Computed values

When ZnS in the cubic F-43m structure with 1.56% of the Zn atoms replaced by Al (4.0×10²⁰ cm⁻³) (without spin-orbit coupling, periodic arrangement of neutral dopant atoms, undoped bulk r2SCAN cell dimensions) is calculated with TASK on r2SCAN geometries (remark: the same calculation in HSE06 missed its lab check), the theoretical change in the gap between the host-like VBM and CBM on doping is -0.029 eV.

When a surface O atom (bonded to 2 Hf; 0.2 Å below the adsorbate-free surface's top heavy atom) beside intact adsorbed Hf(NMe2)4 on clean (001)-oriented monoclinic HfO2 surface (surface coverage 0.95 nm⁻²) is calculated with r2SCAN ΔSCF on r2SCAN+rVV10 geometries (remark: its lab check passed, but had no case like this; the surface is metastable, as it has a lower form; partly dissociated, with a bond stretched by over 18%; includes a rearrangement of the slab), the O 1s binding energy (referenced to the vacuum level of the adsorbate-free surface, calibrated to one measured line) is 534.99 eV, the O 1s chemical shift referenced to the substrate's own O 1s line is -1.05 eV, the ΔBE_initial(O 1s) vs. substrate peak is -0.99 eV and the relaxation contribution to the O 1s chemical shift with respect to the substrate peak is -0.06 eV.

We ran DFT-r2SCAN on an extra Ni atom in hydrogenated amorphous silicon carbide (SiC:H) with 42% H (charge 0, mean over cells' lowest sites) (remark: this method missed its lab check; the glass is a bond-switching model) and found that its shortest interatomic distance from Ni is 1.77 angstrom.

When Mg migration by the vacancy mechanism in Mo3Al (Pm-3n) (on Mo's site, paired with a vacancy of Mo) is calculated with optB86b-vdW on r2SCAN geometries (remark: the same calculation in r2SCAN missed its lab check; an upper bound), the extrinsic diffusion activation energy (fixed vacancy concentration) is 2.62 eV.

When an ordered monolayer of the phosphonic acid C10H6F17O3P (R-PO(OH)2 → RPO3H* + H*, R = 1H,1H,2H,2H-perfluorodecyl, H* on a surface anion) on bare tetragonal SrTiO3(001), TiO2-ended (2.2 molecules per nm², 2 per cell) is calculated with rev-vdW-DF2 (remark: this kind of calculation missed its lab check; such tilts were far too large), the average inclination of the tails to the substrate normal is 52.5 degrees.

When (Na, Nb) co-substituted perovskite BaTiO3 (1 Na on Ba sites and 1 Nb on Ti sites per 8 formula units) (stress-free R3m structure, one SQS configuration) is calculated with r2SCAN+rVV10 (remark: not checked against measurements), the mean Ba–X distance (X = bonded atom) is 2.825 angstrom, the minimum first-shell bond length R_min of Ba is 2.730 angstrom, the effective CN of Ba atoms is 11.9, the maximum atomic displacement of Ba relative to its ideal position is 0.11 angstrom, the mean Na–X distance (X = bonded atom) is 2.750 angstrom and the minimum first-shell bond length R_min of Na is 2.556 angstrom.

We ran r2SCAN+rVV10 on the polar Pca2₁ phase of HfO2 with 3.12 cat.% Sr and compensating vacancies on 1.56% of O sites (film orientation (001), biaxial strain +2%, one Hf31SrO63 SQS, switching path: uniform, via tetragonal) (remark: the tetragonal structure is no minimum here, so the path may pass by others) and found that its average volume per cation in the transition-state structure is 34.50 Å³ and its theoretical energy band gap (at the transition state) is 4.60 eV.

When an O atom (neighbours Ga at 1.83 Å (which has 4 O), Ga at 1.90 Å (4 O), Zn at 1.95 Å (4 O)) in amorphous Ga-Zn mixed oxide with a molar Ga-to-Zn ratio of 5:1 (pristine, quenched model 7) is calculated with r2SCAN ΔSCF (remark: not checked against measurements; a learned potential made the glass), the oxygen 1s core-level binding energy minus its mean value in the film without defects is -0.18 eV.